Calculated properties

| Formula | Space group | Case | Functional | Remark | Result |
|---|---|---|---|---|---|
| rhombohedral AlGa$_{3}$NP$_{3}$ | R3m | - | GGA-PBEsol | - | mean density of states in a window of roughly ±0.4 eV centred on E$_{F}$ 0.088 states/eV per atom |
| In7AlPSb7 | Pm | - | vdW-DF-cx | - | mean density of states in a window of roughly ±0.4 eV centred on E$_{F}$ 0.394 states/eV per atom |
| ZrAgCu | P-6m2 | Sc substituting for Zr, 1 in 12 | HSE06 | - | mean density of states in a window of roughly ±0.4 eV centred on E$_{F}$ 0.569 states/eV per atom |
| CsCl-type RuV | - | In$_{V}$ defect, In doping level: 12.5% | HSE06 | - | mean density of states in a window of roughly ±0.4 eV centred on E$_{F}$ 0.437 states/eV per atom; spin polarisation in the vicinity of the Fermi level 74.78 %; total spin moment m$_{s}$ of the cell 6.159 μB; largest local magnetic moment (spin contribution) 1.550 μB |
| tetragonal CoCeGe$_{3}$ | I4mm | - | HSE12s | doubtful: the cells may be in different spin or electronic states, so their differences needn't come from the stated change | mean density of states in a window of roughly ±0.4 eV centred on E$_{F}$ 0.532 states/eV per atom |
| tetragonal InIr$_{2}$Sc | P4/mmm | - | r²SCAN+SOC | - | mean density of states in a window of roughly ±0.4 eV centred on E$_{F}$ 0.227 states/eV per atom |
| rhombohedral Sc$_{8}$C$_{3}$Se$_{4}$O | R$\bar{3}$m | H$_{i}$[0] defect, 32 atoms/cell | GGA-PBEsol | - | mean density of states in a window of roughly ±0.4 eV centred on E$_{F}$ 0.295 states/eV per atom |
| trigonal Sn$_{2}$Zr$_{4}$CN | P$\bar{3}$m1 | Sn$_{Zr}$[0] defect (next to 3 C), 32 atoms/cell | GGA-PBEsol | - | mean density of states in a window of roughly ±0.4 eV centred on E$_{F}$ 0.416 states/eV per atom |
| hexagonal Al$_{3}$ZnSc$_{2}$ | P6$_{3}$/mmc | - | SG4 | - | mean density of states in a window of roughly ±0.4 eV centred on E$_{F}$ 0.696 states/eV per atom |
| trigonal ordered Ta$_{0.5}$Nb$_{0.5}$N | P3m1 | Sn$_{Nb}$ defect (site 1 of 4), Sn doping level: 25% | GGA-PBEsol | - | mean density of states in a window of roughly ±0.4 eV centred on E$_{F}$ 0.340 states/eV per atom |
| trigonal W$_{9}$Nb$_{3}$S$_{16}$Cl$_{2}$Te$_{6}$ | P3 | closely spaced dopants | HISS | - | mean density of states in a window of roughly ±0.4 eV centred on E$_{F}$ 0.218 states/eV per atom |
| CsV2S2O | P4/mmm | Mn substituting for V, 1 in 8 | r²SCAN | - | mean density of states in a window of roughly ±0.4 eV centred on E$_{F}$ 0.260 states/eV per atom; spin polarisation in the vicinity of the Fermi level -18.35 %; total spin moment m$_{s}$ of the cell 1.974 μB; largest local magnetic moment (spin contribution) 4.034 μB |
| HfZrNb2N4 | C2/m | - | HSE06 | - | mean density of states in a window of roughly ±0.4 eV centred on E$_{F}$ 0.199 states/eV per atom |
| orthorhombic Ga$_{3}$Pt$_{4}$Sr$_{2}$Si | C222 | Zn$_{Ga}$ defect (4-fold site), sublattice concentration 1/9 | GGA-PBEsol | - | mean density of states in a window of roughly ±0.4 eV centred on E$_{F}$ 0.440 states/eV per atom |
| Mn5Fe | P1 | - | GGA-PBEsol | - | mean density of states in a window of roughly ±0.4 eV centred on E$_{F}$ 1.301 states/eV per atom |
| tetragonal ZrAlSe | P4/nmm | - | BLYP | - | mean density of states in a window of roughly ±0.4 eV centred on E$_{F}$ 0.770 states/eV per atom |
| orthorhombic Ni$_{2}$Y$_{5}$Te | Fmmm | V$_{Ni}$[0] defect, 32 atoms/cell | r²SCAN | - | mean density of states in a window of roughly ±0.4 eV centred on E$_{F}$ 0.898 states/eV per atom |
| BaPdGa | P63/mmc | Sr substituting for Ba, 12.5% Sr | HSE06 | - | mean density of states in a window of roughly ±0.4 eV centred on E$_{F}$ 0.648 states/eV per atom |
| tetragonal Bi$_{3}$La$_{4}$Te | I4/mmm | Pb$_{Bi}$ defect (site 2 of 2), Pb doping level: 16.7% | rVV10 | - | mean density of states in a window of roughly ±0.4 eV centred on E$_{F}$ 0.317 states/eV per atom |
| orthorhombic Al$_{4}$Pt$_{2}$MoNb | Pmm2 | Nb$_{Mo}$[0] defect, 32 atoms/cell | GGA-PBEsol | doubtful: a reported test of magnetic order or of stability may not show what is said of it | mean density of states in a window of roughly ±0.4 eV centred on E$_{F}$ 0.595 states/eV per atom |
| 4H hexagonal elemental silver | - | - | LDA | - | mean density of states in a window of roughly ±0.4 eV centred on E$_{F}$ 0.263 states/eV per atom |
| tetragonal AlAg$_{2}$ | P4/nmm | Cu$_{Ag}$ defect (next to 12 Ag), sublattice concentration 1/16 | r²SCAN | doubtful | mean density of states in a window of roughly ±0.4 eV centred on E$_{F}$ 0.352 states/eV per atom |
| triclinic Sc$_{6}$As$_{2}$Te$_{3}$Se | P$\bar{1}$ | P$_{Te}$ defect (site 1 of 2), sublattice concentration 1/9 | GGA-PBEsol | - | mean density of states in a window of roughly ±0.4 eV centred on E$_{F}$ 0.469 states/eV per atom |
| C54 titanium disilicide | Fddd | Rh$_{Ti}$ defect, sublattice concentration 1/12 | r²SCAN | - | mean density of states in a window of roughly ±0.4 eV centred on E$_{F}$ 0.321 states/eV per atom |
| hexagonal Sn$_{3}$In$_{3}$Y$_{10}$ | P$\bar{6}$2m | Pb$_{Sn}$ defect, sublattice concentration 1/6 | HSE06 | - | mean density of states in a window of roughly ±0.4 eV centred on E$_{F}$ 0.516 states/eV per atom |
| monoclinic Mo$_{3}$NbS$_{3}$Se$_{5}$ | Cm | Cl$_{S}$ defect (next to 2 Mo and 1 Nb), sublattice concentration 1/6 | rVV10 | doubtful: it relaxed to a cell whose proportions differ from the given one's by over 8% | mean density of states in a window of roughly ±0.4 eV centred on E$_{F}$ 0.243 states/eV per atom |
| La2PdGe2 | C2/m | neutral Ge-on-Pd antisite, 30-atom cell | GGA-PBEsol | - | mean density of states in a window of roughly ±0.4 eV centred on E$_{F}$ 0.628 states/eV per atom |
| Sc3S2 | R-3m | neutral S vacancy, 35-atom cell | GGA-PBEsol | - | mean density of states in a window of roughly ±0.4 eV centred on E$_{F}$ 0.826 states/eV per atom |
| tetragonal Au$_{2}$Nb | I4/mmm | V$_{Au}$[0] defect, 27 atoms/cell | GGA-PBEsol | - | mean density of states in a window of roughly ±0.4 eV centred on E$_{F}$ 0.717 states/eV per atom |
| filled β-Mn-type Pd$_{2}$Mo$_{3}$N | - | O$_{N}$ defect, sublattice concentration 1/4 | vdW-DF3-opt1 | - | mean density of states in a window of roughly ±0.4 eV centred on E$_{F}$ 0.539 states/eV per atom |
| monoclinic Hf$_{3}$S$_{4}$Te$_{2}$ | C2/m | - | r²SCAN+D3(BJ) | doubtful: the average over energy may be far from the value at the Fermi level itself, and can even change the other way | mean density of states in a window of roughly ±0.4 eV centred on E$_{F}$ 0.134 states/eV per atom |
| cubic NbRb$_{2}$Cl$_{6}$ | Fm$\bar{3}$m | Te$_{Cl}$ defect, sublattice concentration 1/24 | r²SCAN+SOC | - | mean density of states in a window of roughly ±0.4 eV centred on E$_{F}$ 0.691 states/eV per atom |